DFT results

r²SCAN+rVV10 gives ZrGeSb (#129) a bulk modulus B of 109 GPa.
r²SCAN's bands fitted to HSE06's (with spin-orbit coupling) gives AlSiP (#160) a HSE06+SOC band gap of the bands used of 1.72 eV.